Simulation summary

When the (100) surface plane of tetragonal Ti2Pt2In intermetallic (P4/mbm, tetragonal) (film thickness 11.0 Å) is calculated with HSE06, the work function is 3.93 eV. We ran BEEF-vdW on the (010) surface of CaLaIrCu (Amm2) (10.1 Å film) and found that its work function is 3.45 eV. When the (100) surface plane of tetragonal Ta2NbGa2 intermetallic (P4/mbm, tetragonal) (film thickness 13.7 Å) is calculated with LDA, the work function is 4.61 eV. When the (100) tetragonal calcium copper platinum germanide CaCuPtGe2 surface (I-4m2, tetragonal) (film thickness 6.3 Å) is calculated with HSE06, the work function is 3.93 eV. We ran BEEF-vdW on the (010) orthorhombic platinum nickel phosphide Pt6Ni5P surface (Immm, orthorhombic) (film thickness 10.4 Å) and found that its work function is 5.51 eV. When the (110) tetragonal calcium gold germanide Ca5Au4Ge surface (P4/mmm, tetragonal) (film thickness 10.0 Å) is calculated with HISS, the work function is 2.96 eV. When the (110) surface of MgAgBi (F-43m) (11.7 Å film) is calculated with HSE06, the work function is 4.13 eV. We ran r2SCAN+rVV10 on the (111) cubic Mg6Si2N surface (Fm-3m, cubic) (film thickness 4.9 Å) and found that its work function is 3.57 eV. We ran HSE06 on the (11-20) rhombohedral titanium molybdenum carbide TiMoC surface (R3m, rhombohedral) (film thickness 7.5 Å) and found that its work function is 3.34 eV. When the (101) tetragonal niobium telluride Nb5Te4 surface (I4/m, tetragonal) (film thickness 13.7 Å) is calculated with r2SCAN, the work function is 3.98 eV. When the (001) tetragonal ordered Cd0.8Hg0.2O surface (I4/m, tetragonal) (film thickness 4.7 Å) is calculated with PBEsol (remark: doubtful), the work function is 5.12 eV. When the (010) monoclinic Hf2NiGeSi surface (C2/m, monoclinic) (film thickness 5.8 Å) is calculated with HSE06, the work function is 4.33 eV. When the (11-20) hexagonal tantalum iron germanide TaFeGe surface (P63mc, hexagonal) (film thickness 8.1 Å) is calculated with HSEsol, the work function is 4.59 eV. When a (100) film of TaWMo intermetallic (ca. 13 Å thick, outermost molybdenum exchanged for cobalt) is calculated with HSEsol+SOC, the work function is 3.96 eV. We ran r2SCAN on the (010) orthorhombic vanadium niobium tantalum oxide VNb2TaO8 surface (Imm2, orthorhombic) (film thickness 6.8 Å) (remark: not the ground state) and found that its work function is 3.89 eV. We ran PBEsol on the (010) monoclinic calcium silver germanide CaAgGe2 surface (P21/m, monoclinic) (film thickness 4.2 Å) and found that its work function is 4.16 eV. We ran HSE06 on the (110) surface plane of cubic MgNbCo2 intermetallic (Fm-3m, cubic) (film thickness 4.2 Å) and found that its work function is 4.13 eV. When the (001) orthorhombic vanadium molybdenum germanide V2MoGe6 surface (C222, orthorhombic) (film thickness 6.6 Å) is calculated with PBEsol, the work function is 4.33 eV. We ran HSE06 on the (001) surface of Mg3MoN3 (Cmcm) (6.7 Å film) and found that its work function is 3.33 eV. We ran MGGAC on the (10-10) surface of Y3As2Bi (P-3m1) (14.3 Å film) and found that its work function is 4.01 eV. We ran HSE06 on the (110) surface plane of tetragonal AgCuAl3 intermetallic (I4mm, tetragonal) (film thickness 4.0 Å) and found that its work function is 4.28 eV. We ran PBEsol on a (001) film of barium copper selenide BaCuSe2 (~9 Å thick, indexed on the ordered crystal's axes, outermost Se replaced by S) and found that its work function is 4.55 eV. We ran r2SCAN+D3(BJ)-ATM on the (100) tetragonal niobium titanium molybdenum carbide Nb2TiMoC4 surface (I-4m2, tetragonal) (film thickness 4.4 Å) (remark: doubtful) and found that its work function is 3.40 eV. We ran PBEsol on the (010) monoclinic ordered MoSi0.5Ge1.5 surface (Cm, monoclinic) (film thickness 9.8 Å) and found that its work function is 4.71 eV. When the (010) orthorhombic indium gallium aluminum antimonide InGaAlSb3 surface (Amm2, orthorhombic) (film thickness 8.7 Å) is calculated with HSE06, the work function is 4.46 eV. When the (100) tetragonal calcium platinum gallium silicide CaPt2GaSi surface (P4/nmm, tetragonal) (film thickness 8.3 Å) is calculated with PBEsol, the work function is 3.98 eV. We ran SOGGA on the (100) surface plane of tetragonal HfPtPdCu intermetallic (I-4m2, tetragonal) (film thickness 4.0 Å) and found that its work function is 4.52 eV. We ran PBEsol+SOC on a (001) film of thorium nitride ThN (thickness t ≈ 13 Å) and found that its work function is 1.77 eV. When a sheet of TaW2S4Se2 is calculated with r2SCAN (remark: doubtful), the work function is 5.46 eV. When a sheet of orthorhombic NbMoSe3Te (Pmn21, orthorhombic) (2-layer) is calculated with HISS (remark: doubtful), the work function is 5.86 eV. When the (100) orthorhombic In3B2PAs4 surface (Imm2, orthorhombic) (film thickness 7.6 Å) is calculated with r2SCAN+SOC, the work function is 4.52 eV. When the (11-20) surface plane of rhombohedral CoPdNi3 intermetallic (R3m, rhombohedral) (film thickness 5.1 Å) is calculated with LDA, the work function is 4.72 eV.